[r2SCAN+rVV10] Sn (100) (I41/amd)/Ti2AlC (0001) (P63/mmc): work of separation = 3.44 J/m², shortest distance across = 2.76 Å, contact potential = -0.765 eV
[r2SCAN+rVV10] P63/mcm Y5Ge3(10-10) on Fm-3m Cu(111), fit 3: work of separation = 2.73 J/m², shortest distance across = 2.35 Å, contact potential = -0.649 eV
[r2SCAN+rVV10 with HSE06 band edges] Fd-3m Lu2Ti2O7(100) on I-42m Zr3GeO8(001): valence offset (film less substrate) = -0.486 eV, conduction offset (film less substrate) = -1.93 eV
[r2SCAN+rVV10] Pm-3m HfRu(111) on P63/mmc TlInS2(0001): shortest distance across = 2.53 Å, interface dipole = 1.05 eV
[HSE06 with spin–orbit coupling] InAlAs (12.5% In)/AlAs heterojunction on a (001) GaAs substrate: electron barrier from the first layer into the second = -0.0369 eV, hole barrier from the first layer into the second = 0.139 eV, calculated first layer's gap = 1.87 eV, calculated second layer's gap = 1.97 eV
[r2SCAN+rVV10] RuAl (110) (Pm-3m)/TaN (100) (Fm-3m): work of separation = 3.55 J/m², shortest distance across = 2.15 Å, contact potential = 1.70 eV
[r²SCAN] Ta2NiBe16 [R3m]: shear modulus = 160 GPa, Young's modulus = 358 GPa
[r2SCAN+rVV10] Ta5N6 (0001) (P63/mcm)/W (110) (Im-3m), lattice match 2: work of separation = 2.98 J/m², shortest distance across = 2.71 Å, contact potential = -1.03 eV
[r2SCAN+rVV10] Cmcm SrSn(001) on P63/mmc MoS2(0001), fit 2 (remark: this method failed a lab check: work of separation): work of separation = 0.563 J/m²
[HSE06 with spin–orbit coupling] AlAs/Zn0.6875Cd0.1875Mg0.125S0.75Te0.25 on GaAs(110): hole barrier from the first layer into the second = 0.410 eV, calculated first layer's gap = 1.97 eV, calculated second layer's gap = 2.09 eV
[r2SCAN+rVV10 with HSE06 band edges] LaGaO3 (110) (Pnma) grown on MgPSe3 (0001) (R-3): valence offset (film less substrate) = -0.496 eV, conduction offset (film less substrate) = 2.01 eV
[r2SCAN+rVV10] Ir3Si4 (100) (Pnma)/Ta2O5 (100) (C2/c) (remark: this method failed a lab check: work of separation): work of separation = 1.52 J/m²
[r2SCAN+rVV10 with HSE06 band edges] Pm-3m PrMg(100) on Pnma SrZrO3(101), fit 2 (remark: this method failed a lab check: a barrier's change between two metals on one substrate; 4f levels left out): electron barrier = 0.332 eV, hole barrier = 4.97 eV
[r²SCAN] Ni in Cu at 550 K: free energy of segregation to grain boundaries = -0.037 eV, segregation energy at the deepest site = -0.027 eV, volume added per dissolved atom = -1.34 Å³
[HSE06 with spin–orbit coupling] ZnCdSe (68.75% Zn)/Zn0.5Mg0.5S0.9375Te0.0625 heterojunction on a (001) GaAs substrate: electron barrier from the first layer into the second = 0.674 eV, hole barrier from the first layer into the second = 0.619 eV, calculated first layer's gap = 1.89 eV, calculated second layer's gap = 3.18 eV
[r2SCAN+rVV10] NaBr (100) (Fm-3m)/BaSnO3 (100) (Pm-3m): work of separation = 1.15 J/m², shortest distance across = 2.66 Å, interface dipole = 0.666 eV